First-principles data

Crystal  Space group  System  Method  Remark  Result
baddeleyite-type HfO2  -  defect pair of Hf-site Zr and a H interstitial defect, total magnetization (μB): 1 for q = 0, 0 for q = -1, metastable minimum for q = 0  DD-r²SCAN  one charge is never the lowest (negative U)  transition level above valence band (0/-1) 3.12 eV; transition level below conduction band (0/-1) 3.46 eV
4H-SiC  P63mc  interstitial W, in its lowest form at each charge  DD-r²SCAN  not checked against measurements  transition level above valence band (+1/0) 2.09 eV; pressure coefficient of the transition level's height above the valence band (+1/0) -2 meV/GPa; pressure coefficient of the transition level's depth below the conduction band (+1/0) 5 meV/GPa